Calculated properties

O interstitial in amorphous In-Zn-O (In:Zn = 2:1), mean over sites
functional: HSE06 (relaxed in HSE06)
remark: a learned potential made the glass; not checked against measurements, and a related check on crystals missed; the RPA puts such levels lower in energy
trap depth Ec − Et (0/2-): 0.59 eV

AlH2I adsorbed on the Al-terminated Al3Ta(110) surface
functional: RPBE//rev-vdW-DF2
remark: the same calculation in rev-vdW-DF2 missed its lab check on binding energies
harmonic-oscillator adsorption free energy at 10 Pa, 200 °C: -0.35 eV
harmonic-oscillator adsorption free energy at 10 Pa, 300 °C: -0.08 eV
harmonic-oscillator adsorption free energy at 10 Pa, 400 °C: 0.19 eV

reaction Al(Me-amd)* → Al* + Me-amd* on Ru(0001), Me-amd: N,N'-dimethylacetamidinate
functional: r²SCAN+rVV10//rev-vdW-DF2
remark: the same calculation in rev-vdW-DF2 missed its lab check
reaction barrier measured from the adsorbed reactant: 0.77 eV

(3 NH2 + 1 NH3) per 4 top Al atoms on AlN(0001), reaction N-H* + MoO2(acac)2 → N-MoO2(acac)* + Hacac (MoO2(acac)2 = bis(acetylacetonato)dioxomolybdenum), 1.00 nm² cell
functional: r²SCAN+rVV10
remark: not checked against measurements; the polar slab has an unscreened field
reaction energy including product desorption, relative to the separated reactants, with the surface annealed: -0.03 eV

polar orthorhombic (Pca21) HfO2 with Ba on 3.12% of the cation sites and compensating vacancies on 1.56% of the O sites, stress-free, one quasi-random Hf31BaO63 cell
functional: DFT (r2SCAN)
tr(ε^S)/3 (static, relative): 22.0
long-axis (a) static dielectric constant, strain-clamped: 19.8
clamped static relative permittivity along b: 23.3
static dielectric constant along the polar c axis at fixed strain: 23.0

OH-covered monoclinic HfO2(-111) (2.3 terminal OH nm⁻², 2.3 bridging OH nm⁻²), band of the rock of CH3 bonded to C (mixed with the C-C stretch of CH3 bonded to C; the lower in wavenumber of 2 such; one mode per cell) at the reacting site after the step OH* + EtSH → SEt* + H2O, 1.3 nm² cell
functional: DFT (PBEsol)
remark: not checked against measurements; the product may have lower forms
per-cell infrared absorption intensity for light polarized normal to the surface: 0.5 km/mol

V_Si near the fully strained Si0.75Ge0.25/Si(001) heterointerface, 3.4 Å into the Si0.75Ge0.25 from interface 1, at a site bonded to 4 Si
functional: DFT (r2SCAN)
remark: one site in one model; a nearby site is lower; a lower state of another sort isn't counted; the same calculation in HSE06 missed its lab check
U_eff (q = +1): 0.03 eV
U_eff (q = 0): 0.65 eV
U_eff (q = -1): -0.49 eV

Ru(CH3CH(CH2)CH3)Cl(CO)3* on Al-terminated RuAl(100)
functional: RPBE//rev-vdW-DF2
remark: the same calculation in rev-vdW-DF2 missed its lab check
formation energy referenced to solid Ru and gas-phase CH4, H2O, HCl and H2: 7.69 eV

Ti-substituted ZrO2 (monoclinic, P21/c) with a Ti cation fraction of 6.25%, clamped to the polar phase's (111) plane at +2% biaxial strain, in its own lowest orientation, one quasi-random Zr30Ti2O64 cell
functional: DFT (r2SCAN)
remark: not checked against measurements
calculated bandgap energy (counting any defect levels): 3.59 eV

3C-silicon carbide, Si-site Mg
functional: DD-RSH-CAM
r_min(Mg–C), charge state q = +1: 2.13 Å
Mg dopant offset from the lattice site at q = +1: 0.00 Å
r_min(Mg–C), charge state q = 0: 2.04 Å
Mg dopant offset from the lattice site at q = 0: 0.02 Å
r_min(Mg–C), charge state q = -1: 2.06 Å
Mg dopant offset from the lattice site at q = -1: 0.03 Å

gas-phase dissociation MoCp(CO)3⁻ → Mo(CO)3⁻ + Cp
functional: ωB97M-V//ωB97X-D3(BJ)
remark: not checked against measurements; may be wrong, to judge by measurements
D(0 K): 5.29 eV

[Zn(C2H3N3)(H2O)5]²⁺ in aqueous solution, octahedral, singlet, ligand bound by 1 ring N, protonated at ring N; ligand, in any protonation state: 1,2,4-triazole
functional: ωB97M-V/SMD//B3LYP-D4 with no outer waters
highest occupied orbital eigenvalue εH: -10.613 eV
lowest virtual orbital energy εL (possibly a diffuse state): 0.319 eV
solvation energy from a continuum solvent model: -862.8 kJ mol⁻¹
dipole moment (origin at the center of mass): 10.75 D

otherwise H-covered Si0.75Ge0.25(001)-2×1, strained to the lattice of Si (−1.0%), reaction Cl* + H* → HCl(g) (recombinative desorption) at the two atoms of one dimer (Si-Cl and Si-H), 2.36 nm² cell
functional: r²SCAN+rVV10
remark: not checked against measurements; one random arrangement of the alloy
energy change of reaction, final state = separated products: 3.04 eV
energy of reaction to the adsorbed products (desorption not included): 2.80 eV
desorption energy of the gas-phase product: 0.24 eV

Cu(111) with adsorbed CH2C(CH2)O
functional: rev-vdW-DF2
closest C(ads)–Cu(surf) contact: 2.08 Å
closest O(ads)–Cu(surf) contact: 2.05 Å
d_max(C-H) within the adsorbate: 1.10 Å
largest C-C bond length inside the adsorbate: 1.46 Å
carbon–oxygen bond length in the adsorbate: 1.33 Å

α-PbO2-type TiO2 with 2 Al for Ti and 1 O vacancy in 12 formula units, one quasi-random cell, stress-free, space group P1
functional: r²SCAN+rVV10
remark: not checked against measurements; the α-PbO2-type cell's phonons weren't tested
smallest of the lattice parameters a, b and c: 4.509 Å
second-longest unit-cell edge: 4.888 Å
longest cell parameter: 5.462 Å
volume per formula unit: 30.09 Å^3
largest displacement magnitude u_max from ideal positions: 0.42 Å

CoAl (cobalt aluminide) [Pm-3m], unsupported (110) film with a thickness of 0.8 nm, made, 4 atomic layers, with 8.9 O atoms/nm² adsorbed in an ordered layer on the top face, 300 K, current along [001]
functional: RPBE on rescaled PBEsol geometries
remark: not checked against measurements
ballistic conductance per unit width G/W: 10.1 G₀/nm
Sharvin conductance per unit area: 0.961 ×10¹⁵ S/m²
conductance per unit cross section relative to bulk in the ballistic limit: 2.06
fraction of bulk conductivity at the same constant scattering time: 1.40
ballistic conductance normalized to the clean-film value in the same crystallographic direction: 1.09

amorphous InGaZnO4 cooled from the melt at 3 K/ps, mean spectrum of 8 random O atoms, defect-free, quenched sample 3, 1 eV broadening, energy scale calibrated to ZnO's measured peak
functional: r²SCAN with half a core hole
remark: such values missed their lab check; a learned potential made the glass
O K-edge onset energy (σ = 0.25 Mb): 532.14 eV
center of mass of the O K-edge XAS spectrum between 528 and 548 eV: 538.99 eV
oxygen K-edge absorption peak energy (1st of 2 peaks): 535.3 eV
O K-edge XAS peak position (peak 2 of 2): 538.1 eV

ordered Hf0.5Zr0.5O2 [Pc], vacancy on the O sublattice paired with H at an interstitial site, polar orthorhombic phase, Hf and Zr in alternate (001) planes, charge -2, spin 1/2, on the O site with 1 Hf and 2 Zr at a mean 2.11 Å, about C1 symmetry, nucleus: O with 1 Hf at 2.09 Å and 2 Zr at 2.10 to 2.13 Å, 3.59 Å from the atom with the most spin
functional: DD-PBE0 on HSE06 geometries
isotropic ¹⁷O hyperfine constant A_iso: -5.69 MHz
electron–nuclear dipolar coupling constant T for ¹⁷O (A∥ = A_iso + 2T): -3.74 MHz
¹⁷O CQ: 1.71 MHz
∫(ρ↑ − ρ↓) dV over the atom's Voronoi cell: 0.041 electrons

clean Si(001)-2×1 with −3.0% in-plane biaxial strain, reaction Te (adatom) + Si (top layer) → Te (top layer) + Si (adatom) (an adatom's exchange into the top layer), 2.22 nm² cell
functional: r²SCAN+rVV10
E_ZPE(TS) − E_ZPE(initial state): -0.04 eV
ΔZPE of reaction: -0.03 eV

Pd5TlP [P4/mmm], r2SCAN structure
functional: PBEsol + Boltzmann transport with a constant mean free path
remark: not checked against measurements
three-axis average of the transverse orbital MR at a field-mean free path product of 100 T nm: 1.1 %
three-axis average of the transverse orbital MR at a field-mean free path product of 1000 T nm: 40 %
three-axis-averaged longitudinal orbital magnetoresistance at Bλ = 100 T·nm: 0.25 %
three-axis-averaged longitudinal orbital magnetoresistance at Bλ = 1000 T·nm: 9.8 %

a 4-atom Ir cluster on bare ZrN(100), unreacted with the surface
functional: RPBE
remark: the same calculation in r2SCAN+rVV10 missed its lab check; the program warned about an electronic state
energy of the heaped or upright form less the flat-lying form: -1.17 eV

SiFN(CH3)2* dissociation to N(CH3)2* + SiF* on CoSi2(111)-Si
functional: RPBE//rev-vdW-DF2
remark: not checked against measurements
reaction energy with each species adsorbed separately: -0.04 eV

the gas-phase abstraction Ti(N(CH3)2)4 + CH3 → Ti(CH3NCH2)(N(CH3)2)3 + CH4
functional: transition-state theory with Eckart tunneling on r²SCAN-D4//ωB97X-D3(BJ)
remark: not checked against measurements
log10 of the high-pressure-limit rate constant (cm³ molecule⁻¹ s⁻¹) at 100 °C: -14.4
log10 of the high-pressure-limit rate constant (cm³ molecule⁻¹ s⁻¹) at 200 °C: -14.0
log10 of the high-pressure-limit rate constant (cm³ molecule⁻¹ s⁻¹) at 300 °C: -13.8
log10 of the high-pressure-limit rate constant (cm³ molecule⁻¹ s⁻¹) at 400 °C: -13.6

P2O5-SiO2 glass with an atomic ratio Si:P of 8:1 (model composition Si32P4O74), reaction Si-O + H2 → Si-H + H-O of one molecule with one Si-O bond, at one 1.62 Å bond picked as typical, with the attacked Si bonded to 4 O, and the leaving O to 2 Si at an angle of 137° to the bond
functional: PBE0-D3(BJ) on r²SCAN+rVV10 geometries
remark: the same calculation in r2SCAN+rVV10 missed its lab check on reaction energies; the glass is a bond-switching model
energy of reaction from the separated gas molecule and glass, negative when energetically favored: 1.00 eV